DFT results

- orthorhombic LaTiCrB6 (Imm2, orthorhombic): r2SCAN meta-GGA volume 10 Å³ per atom
- zinc-blende technetium mononitride: r2SCAN+rVV10 volume 12 Å³ per atom